DFT results

* B1 lead monoselenide, interstitial boron (B$_\text{i}$): r2SCAN+rVV10 Q$_{Bader}$(B), q = +3 0.66 e, Q$_{Bader}$(B), q = +1 0.52 e
* clean GaSb (110) facet, neutral B atom on Ga's site, in-plane supercell area 1.58 nm²: r2SCAN+rVV10 Bader partial charge on boron in the outermost atomic layer -0.37 e, Bader charge of B in the second atomic layer -0.36 e, net Bader charge on the B atom in the third atomic layer -0.34 e, Bader charge of the B atom in the fourth atomic layer -0.33 e, Bader partial charge on boron in the 6th atomic layer -0.33 e
* rhombohedral dibismuth triselenide, boron at the selenium position (B$_\text{Se}$), Wyckoff 3a site, 6-fold coordinated by Bi, mean neighbour distance 3.07 Å: r2SCAN+rVV10 (remark: this charge state isn't settled) Q$_{Bader}$(B), q = +5 0.84 e, Q$_{Bader}$(B), q = +3 0.82 e, Q$_{Bader}$(B), q = -3 -1.00 e